First-principles data

r²SCAN predicts that Pt2GaB2 (platinum gallium boride) (#194) has a volume of 13.3 Å³ per atom.
r2SCAN+U gives Ni2IrO5 (nickel iridium oxide) (#7) a volume of 10.1 Å³ per atom.
r2SCAN+U predicts that Li2Be2MnAl2O7 (#156) has a volume of 8.2 Å³ per atom.
r2SCAN+rVV10 predicts that AuWSe3 (P-1) has a volume of 22.4 Å³ per atom.